Computed values

1. tetragonal TaMn2Ga (P4/mmm), Ti_Ta, site fraction 1/8: MACE-MPA-0 (machine-learned potential) (remark: doubtful: it relaxed to a cell whose proportions differ from the given one's by over 8%) substitutional energy -0.26 eV